DFT results

Calculations on the B 1s photoelectron line of CrB-type niobium monoboride (reference: ZrB2, in space group 191) with r²SCAN yield a Fermi-referenced E_B of 187.71 eV, a core-electron binding energy shift (ΔCEBE) of -0.19 eV, an initial-state core-level shift of 0.00 eV and a relaxation contribution to the binding energy shift of -0.19 eV.

With r2SCAN+SOC, we obtain for p-type transport in AgInGeSe4 in I-4 a maximum power factor per unit relaxation time (PF/τ) at 300 K of 18 ×10¹⁰ W/(m K² s), a maximum power factor per unit relaxation time (PF/τ) at 600 K of 39 ×10¹⁰ W/(m K² s) and a maximum power factor per unit relaxation time (PF/τ) at 900 K of 49 ×10¹⁰ W/(m K² s).

Calculations on CrZrO4 in P2/c with r2SCAN+U yield a mean Cr on-site force constant of 402 N/m, a mean Zr on-site force constant of 291 N/m and a mean O on-site force constant of 226 N/m.

Calculations on Ni2PdO4 in Cmmm (temp. 300 K) with r2SCAN+U yield a size of cubic forces relative to harmonic forces in per cent for classical thermal motion of 14, a four-phonon percentage of the total scattering rate of heat-carrying phonons of 5 and a coherence contribution to lattice thermal conductivity in percent of 1.